[r2SCAN] Mn5Fe in C2/m: bulk modulus K = 89 GPa
[HSE06] Rb3SiTe3 in C2/m: calculated E_gap = 2.5 eV
[r2SCAN] MnAl9Si2 in P-3m1: shear modulus = 47 GPa, Young's modulus = 122 GPa
[r2SCAN] Ba2ScCrN4 in P-1: formation energy from the elements = -1.2 eV atom⁻¹